Crystal; Space group; Case; Functional; Remark; Result
alpha-aluminium oxide; -; (Ge_Al–Ca_Al) defect complex, charge +2, spin 1, about C1 symmetry, nucleus: O with 3 Al at 1.86 to 1.94 Å, 1 O at 2.13 Å and 1 Ca at 2.15 Å, 5.82 Å from the atom with the most spin; PBEsol on HSE06 geometries; -; "isotropic ¹⁷O hyperfine coupling a -22.5 MHz; axial ¹⁷O hyperfine coupling b (A∥ = a + 2b) -29.9 MHz; quadrupole coupling eQVzz/h of ¹⁷O -5.04 MHz; net spin on the atom (in its Voronoi cell) 0.370 electrons"
monoclinic hafnium dioxide; -; (Al_Hf–Al_Hf) defect complex, charge -1, spin 1/2, about C1 symmetry, nucleus: O with 1 Al at 1.95 Å and 2 Hf at 2.01 to 2.03 Å, 2.54 Å from the atom with the most spin; PBEsol on HSE06 geometries; this charge is never the stable one; "isotropic ¹⁷O hyperfine coupling a -4.34 MHz; axial ¹⁷O hyperfine coupling b (A∥ = a + 2b) -8.37 MHz; quadrupole coupling eQVzz/h of ¹⁷O -0.58 MHz; net spin on the atom (in its Voronoi cell) 0.051 electrons"
monoclinic zirconium oxide; P2₁/c, #14; Y_Zr center, charge +1, spin 1, about C1 symmetry, nucleus: O with 3 Zr at 2.09 to 2.40 Å and 1 O at 2.26 Å, 2.68 Å from the atom with the most spin; DD-PBE0 on HSE06 geometries; a lower, rearranged state exists; "isotropic ¹⁷O hyperfine coupling a -31.1 MHz; axial ¹⁷O hyperfine coupling b (A∥ = a + 2b) -35.4 MHz; quadrupole coupling eQVzz/h of ¹⁷O -7.50 MHz; net spin on the atom (in its Voronoi cell) 0.539 electrons"
ordered Hf₀.₅Zr₀.₅O₂; Pc, #7; (Ti_Hf–F_O) defect complex, polar orthorhombic phase, Hf and Zr in alternate (001) planes, charge +2, spin 1/2, on the O site with 1 Hf and 2 Zr at a mean 2.11 Å, about C1 symmetry, nucleus: O with 2 Hf at 2.02 to 2.20 Å and 1 Zr at 2.15 Å, 4.99 Å from the atom with the most spin; DFT-HSE06; -; "isotropic ¹⁷O hyperfine coupling a -2.83 MHz; axial ¹⁷O hyperfine coupling b (A∥ = a + 2b) -2.79 MHz; quadrupole coupling eQVzz/h of ¹⁷O 1.70 MHz; field-gradient asymmetry η 0.35; net spin on the atom (in its Voronoi cell) 0.015 electrons; net p spin on the atom (in its PAW sphere) 0.014 electrons"